When thermal ALD of Mo on Mo(110) using MoF5 and CH3CH(CH3)OH (doses: 10 Pa for 2 s then 100 Pa for 10 s, with 5 s purges) is calculated with a mean-field microkinetic model on r2SCAN+rVV10//rev-vdW-DF2 (worse than guessing on published processes) (remark: this model missed its lab check; no growth of Mo; that may be false, as this functional puts deposition too far uphill), the net Mo growth per cycle (100 °C) is 0.00 atoms/nm². We ran a mean-field microkinetic model on rev-vdW-DF2 (worse than guessing on published processes) on the Mo3Si film grown by thermal ALD from successive MoO2Cl2, Si2Cl6 and H2 exposures, in that order, on Si-terminated Mo3Si(110) (doses: 10 Pa for 2 s then 100 Pa for 10 s then 100 Pa for 10 s, with 5 s purges) (remark: this model missed its lab check; some by-products' volatility is assumed; saturation is unsure, as dense layers rebuild the surface; no growth of Mo3Si, with solid SiO2 favoured; that may be false, as this functional puts deposition too far uphill) and found that its net Mo growth per cycle (100 °C) is 0.00 atoms/nm² and its net Si growth per cycle (100 °C) is 0.00 atoms/nm². We ran a mean-field microkinetic model on rev-vdW-DF2 (worse than guessing on published processes) on three-step thermal ALD of MoSi2 with Mo(C6H6)2, SiHCl3 and H2 pulses, in that order, on Si-terminated tetragonal MoSi2(112) (doses: 10 Pa for 2 s then 100 Pa for 10 s then 100 Pa for 10 s, with 5 s purges) (remark: this model missed its lab check; the model has no sink for the precursor's carbon, so any that stays limits growth; some by-products' volatility is assumed; no growth of MoSi2, with solid SiC favoured; that may be false, as this functional puts deposition too far uphill) and found that its net Mo growth per cycle (300 °C) is 0.0095 atoms/nm² and its net Si growth per cycle (300 °C) is 0.019 atoms/nm².